Calculated properties

Within r²SCAN, a dilute Sb solute in Hf3TiN4 (R-3m) is found to have a dissolution energy of antimony of 5.51 eV, a ΔH_sol(Sb) at saturation of 5.51 eV and a lattice volume change per dissolved antimony atom of 6.4 Å3.
Within r²SCAN, a dilute Sb impurity in Co8 Mn1 (I4/mmm) is found to have a dissolution energy of antimony of 0.64 eV, a ΔH_sol(Sb) at saturation of 0.85 eV and a lattice volume change per dissolved antimony atom of 5.7 Å3.
A dilute Sb solute in Ti8CN4 (P-4m2) was studied in r²SCAN, where its dissolution energy of antimony equals 3.45 eV, its ΔH_sol(Sb) at saturation equals 4.36 eV and its lattice volume change per dissolved antimony atom equals 8.0 Å3.